[PBEsol] zirconium(IV) silicate (ZrSiO4) (I-4m2, #119): density = 4.447 g/cm³, mean distance to the nearest neighbour = 1.832 Å, lattice constant a = 3.718 Å, lattice constant c = 9.904 Å, mean distance from the Zr site to its 6 nearest neighbours = 2.061 Å [expt.: ZrSiO4 (zircon, I41/amd): density 4.6 g/cm³ (natural zircon sand grains)]
[rVV10] InLiS (indium lithium sulfide) (Pma2, #28): density = 3.854 g/cm³, mean distance to the nearest neighbour = 2.626 Å, lattice constant a = 7.530 Å, lattice constant b = 3.516 Å, lattice constant c = 10.01 Å, mean distance from the Li site to its 2 nearest neighbours = 2.555 Å